Mg-for-Ga substitution at a Ga dangling bond with three N back-bonds near the interface of SiO₂ on polar GaN surfaces, SiO₂/GaN interface 1, gallium-polar (0001) orientation of the GaN, 0.6 Å into the GaN / HISS (remark: one site in one model; a hybrid's energy for a metal is a doubtful reference; not checked against measurements) / passivation reaction energy (negative if exothermic) exchanging atoms with hcp Mg and α-Ga (Fermi level at mid-gap of GaN) -0.69 eV
Ga dangling bond (backed by three N) with Mg in place of the Ga near the interface of Al2SiO5 on GaN(0001), Al₂SiO₅/GaN interface 1, gallium-polar (0001) orientation of the GaN, 0.8 Å into the GaN / r2SCAN meta-GGA (remark: one site in one model; not checked against measurements) / passivation reaction energy (negative if exothermic) exchanging atoms with hcp Mg and α-Ga (Fermi level at mid-gap of GaN) -1.03 eV
Ga dangling bond (backed by two As and one O) with Mg in place of the Ga near the interface of Al2O3 on cation-terminated In0.5Ga0.5As(001), depth 0.4 Å in In₀.₅Ga₀.₅As from interface 1, upper cation-terminated In₀.₅Ga₀.₅As(001)/Al₂O₃ interface / HSE06 hybrid DFT (remark: one site in one model; a hybrid's energy for a metal is a doubtful reference; not checked against measurements) / passivation reaction energy (negative if exothermic) exchanging atoms with hcp Mg and α-Ga (Fermi level at mid-gap of In0.5Ga0.5As) -1.34 eV